Simulation summary

crystal, symmetry, system, theory, remark, result
a-Al2O3 (7.2 OH/nm²), -, "Si atom (bonded to N and 3 C) of intact adsorbed trimethyl(pyrrolidino)silane, surface coverage 0.90 nm⁻²", r2SCAN ΔSCF on r2SCAN+rVV10 geometries, "its lab check passed, but had no case like this; one small patch, and a learned potential made the glass; the surface is metastable, as it has a lower form; a bond of the surface opens", "Si 2p3/2 core ionization energy (relative to the vacuum level of the surface with no adsorbate, calibrated using one experimental peak) 106.43 eV"
a-InGaZnO4 at a low density of 5.53 g/cm³, -, "O atom (bonded to 2 Ga and 1 Zn; 2.81 Å from the defect) at an O vacancy holding two H (charge +2; as one H on metal and a hydroxyl; the missing O was bonded to 1 In and 2 Ga; nearest metals Ga at 1.7 Å, In at 2.2 Å, Ga at 2.5 Å, Zn at 3.0 Å and Ga at 3.5 Å)", LAK on r2SCAN geometries, such values missed their lab check; a learned potential made the glass, ¹⁷O quadrupole coupling C_Q (eQV_zz/h) 4.44 MHz
gas-phase reaction HCl + Si(OH)3(Si(OH)3) → SiH(OH)3 + SiCl(OH)3, -, "second reactant: a molecular model of an oxygen vacancy, which is an Si-Si bond; surface modeled: silica", ωB97X-D3(BJ), -, activation entropy at 298 K and 1 bar relative to the separated reactants on the singlet surface -153.7 J/(mol K); zero-point energy correction to the activation enthalpy from separated reactants (singlet pathway) 3.7 kJ mol⁻¹
α-quartz SiO2, P3221, "S on O's site next to interstitial H, charge -1, C1 symmetry", HSE06 at r2SCAN's lattice, -, H-Si bond distance at the defect site 1.483 Å
Si2H6 adsorbed on Mo(110) already carrying 10.7 Si adatoms per square nanometre, -, surface cell area 1.12 nm², rev-vdW-DF2, this method missed its lab check on clean surfaces, energy of adsorption (negative = exothermic) -0.40 eV
β-Si3N4(0001) surface with 6.0 NH2 and 6.0 NH groups per nm², -, "etch step (*N)SiF3 + HF(g) + NH3(g) → *NH + NH3(g) + SiF4(g) (HF breaking the last Si-N back bond, with NH3 as the proton's relay; once the site has reacted with 2 HF; the site also has a dative bond), 1.50 nm² surface cell", HSE06-D3(BJ)//r2SCAN+rVV10, not checked against measurements; the reference surface relaxed to a lower form, "combined adsorption energy of the two reactant molecules before reaction (negative = exothermic) -1.24 eV; reaction energy ΔE = E(separated products) − E(separated reactants) -0.46 eV; final-state energy before desorption, relative to the separated reactants -1.80 eV; E_des,total (both gaseous products) 1.34 eV"
"Cr–Ir pair (neutral atoms, isolated)", -, "lowest-lying state found, unrestricted orbitals", scalar-relativistic r2SCAN, -, number of excess majority-spin electrons at a distance of 0.3 Å 3; number of excess majority-spin electrons at a distance of 0.35 Å 3; number of excess majority-spin electrons at a distance of 0.4 Å 1; number of excess majority-spin electrons at a distance of 0.45 Å 1; number of excess majority-spin electrons at a distance of 0.5 Å 3; number of excess majority-spin electrons at a distance of 0.6 Å 5
"single NO molecule on a free-standing nanoporous h-BN monolayer (one N and its three nearest neighbours removed, 6 pore-edge atoms substituted by O)", -, in its physisorption well on the way out, HSE06-D3(BJ) on r2SCAN+rVV10 geometries, -, total spin moment M_s 1 μ_B; theoretical E_g at Γ (68-atom periodic sheet) 2.78 eV